DFT results

3C-SiC [F-43m], B–B complex (B_{Si}–B_{Si}), 3C host, defect with charge -1 and Cs point-group symmetry by RPBE at r2SCAN's lattice -> mean B–C distance over 3 neighbors of the defect B with the shorter nearest-C distance 1.681 Å, interatomic distance r(B–C) for the 4th shortest bond at the defect 1.688 Å